With DFT-LDA, we obtain for Au_Ni^{×} in NiAu4Cu2 in I4/mmm, #139 (28-atom supercell) an electronic density of states near the Fermi level (within about 0.4 eV) of 0.418 states/eV per atom.
With DFT (PBEsol), we obtain for O_i^{×} in Pt4CuAl7 in R3m, #160 (48-atom supercell) an electronic density of states near the Fermi level (within about 0.4 eV) of 0.381 states/eV per atom.
With DFT (PBEsol), we obtain for YMn2Pd9 in P4/mmm, #123 (remark: not the ground state) an electronic density of states near the Fermi level (within about 0.4 eV) of 0.818 states/eV per atom, a DOS spin polarization near EF of 5.18 % and a maximum site-projected spin moment of 3.899 μ_B.
With MGGAC, we obtain for Cd_Zn in Zr3IrRhAuZn3 in P3, #143 (site fraction 1/9) an electronic density of states near the Fermi level (within about 0.4 eV) of 0.591 states/eV per atom.
Calculations on Vac_Mn^{×} in SrMnNiGe2 in I-4m2, #119 (25-atom supercell) with DFT (PBEsol) yield an electronic density of states near the Fermi level (within about 0.4 eV) of 0.602 states/eV per atom, a DOS spin polarization near EF of 5.30 %, a total spin magnetic moment of the cell of 9.107 μ_B and a maximum site-projected spin moment of 2.521 μ_B.
With DFT (PBEsol), we obtain for Cu4Sn3Bi in Pmm2, #25 an electronic density of states near the Fermi level (within about 0.4 eV) of 0.366 states/eV per atom, an isotropic shear modulus μ (Hill approximation) of 32.20 GPa, a Hill Young's modulus EH of 86.17 GPa and a VRH Poisson's ratio of 0.338.
With hybrid DFT (HSE06), we obtain for Al_Hf in HfSi2 in C2/c, #15 (site fraction 1/10) an electronic density of states near the Fermi level (within about 0.4 eV) of 0.229 states/eV per atom.
Calculations on W substituting for U in Ba2UCoO6 in Fm-3m (1 in 4) with DFT (PBEsol) (remark: doubtful) yield an electronic density of states near the Fermi level (within about 0.4 eV) of 0.448 states/eV per atom and a DOS spin polarization near EF of -66.42 %.
Calculations on Mo substituting for Ta (site 1 of 2) in TiTa2NbC4 in P4mm (1 in 8) with AM05 yield an electronic density of states near the Fermi level (within about 0.4 eV) of 0.327 states/eV per atom.
With hybrid DFT (HSE06), we obtain for Hf_Ti (site 2 of 2) in TiTaRu2 in Cmmm, #65 (site fraction 1/6) an electronic density of states near the Fermi level (within about 0.4 eV) of 0.660 states/eV per atom.
With hybrid DFT (HSE06), we obtain for H_i^{×} in Ag5Cu6Al in Cm, #8 (36-atom supercell) an electronic density of states near the Fermi level (within about 0.4 eV) of 0.209 states/eV per atom.
Calculations on Au4Cu3In in C2/m, #12 with DFT (PBEsol) (remark: doubtful: it relaxed to a cell whose proportions differ from the given one's by over 8%) yield an electronic density of states near the Fermi level (within about 0.4 eV) of 0.292 states/eV per atom.
With hybrid DFT (HSE06), we obtain for W_Sc in ScZrN2 in P4/mmm, #123 (doped with 25% tungsten) an electronic density of states near the Fermi level (within about 0.4 eV) of 0.226 states/eV per atom.
Calculations on Fe_Ni in V2NiSi2 in C2/m, #12 (site fraction 1/6) with DFT (r2SCAN) yield an electronic density of states near the Fermi level (within about 0.4 eV) of 0.639 states/eV per atom.
Calculations on Bi_Se (site 3 of 4) in TaMo3Se8 in P-6m2, #187 (doped with 12.5% bismuth) with r2SCAN+D3(BJ) yield an electronic density of states near the Fermi level (within about 0.4 eV) of 0.333 states/eV per atom.
With DFT (r2SCAN), we obtain for Ti2Rh3Cu in P-3m1 an electronic density of states near the Fermi level (within about 0.4 eV) of 0.383 states/eV per atom.
With DFT-LDA, we obtain for Vac_Sc^{×} in Y5ScAl4 in P4/mmm, #123 (40-atom supercell) an electronic density of states near the Fermi level (within about 0.4 eV) of 0.783 states/eV per atom.
With r2SCAN-L, we obtain for cubic Laves phase TaCr2 an electronic density of states near the Fermi level (within about 0.4 eV) of 1.037 states/eV per atom.
With OFR2, we obtain for Zr5Pb3Sn in P6_3/mcm, #193 an electronic density of states near the Fermi level (within about 0.4 eV) of 0.616 states/eV per atom.
With v2-sregTM, we obtain for VRh3 in Pm-3m, #221 an electronic density of states near the Fermi level (within about 0.4 eV) of 0.720 states/eV per atom.
Calculations on CaTaNi4Pd2 in P-4m2, #115 with N12 yield an electronic density of states near the Fermi level (within about 0.4 eV) of 0.735 states/eV per atom and a ΔE_mix vs. P4/mmm CaTaPd6 and P4/mmm CaTaNi6 of 23.60 meV/atom.
Calculations on Au_i^{×} in Au3Ag7In2 in P3m1, #156 (48-atom supercell) with hybrid DFT (HSE06) yield an electronic density of states near the Fermi level (within about 0.4 eV) of 0.256 states/eV per atom.
With HSEsol, we obtain for Au2Zn2In in I4/mmm an electronic density of states near the Fermi level (within about 0.4 eV) of 0.278 states/eV per atom.
Calculations on W_Mo^{×} (next to 12 Al) in WMo3Cu2Al10 in Cmmm, #65 (32-atom supercell) with r2SCAN+SOC yield an electronic density of states near the Fermi level (within about 0.4 eV) of 0.129 states/eV per atom.
Calculations on WPt3 in I4/mmm, #139 with hybrid DFT (HSE06) yield an electronic density of states near the Fermi level (within about 0.4 eV) of 0.443 states/eV per atom.
Calculations on Sb_P (next to 3 Mo and 3 Ta) in TaNbMo4P6 in P-6m2, #187 (site fraction 1/18) with hybrid DFT (HSE06) yield an electronic density of states near the Fermi level (within about 0.4 eV) of 0.368 states/eV per atom.
Calculations on Nb_Hf in Hf2MnPd9 in P4/mmm, #123 (site fraction 1/4) with DFT (PBEsol) yield an electronic density of states near the Fermi level (within about 0.4 eV) of 0.388 states/eV per atom, a DOS spin polarization near EF of 20.09 %, a total spin magnetic moment of the cell of 8.905 μ_B and a maximum site-projected spin moment of 4.067 μ_B.
With DFT-LDA, we obtain for Ag_Cu in MoNiCuAl in P4mm, #99 (doped with 25% silver) an electronic density of states near the Fermi level (within about 0.4 eV) of 0.574 states/eV per atom.
Calculations on Va_Mo^{×} in V6MoFe in P4/mmm, #123 (32-atom supercell) with r2SCAN-L yield an electronic density of states near the Fermi level (within about 0.4 eV) of 1.159 states/eV per atom.
With DFT (PBEsol), we obtain for Vac_Ag^{×} (site 2 of 3) in Ba2Ag4Zn3Ga in P-4m2, #115 (30-atom supercell) an electronic density of states near the Fermi level (within about 0.4 eV) of 0.538 states/eV per atom.
Calculations on Ti substituting for Nb (7-fold site) in Nb3B4 in C2/m (1 in 15) with hybrid DFT (HSE06) yield an electronic density of states near the Fermi level (within about 0.4 eV) of 0.239 states/eV per atom.
Calculations on Cd_Al in L21 NbRu2Al (site fraction 1/8) with DFT (r2SCAN) yield an electronic density of states near the Fermi level (within about 0.4 eV) of 0.237 states/eV per atom.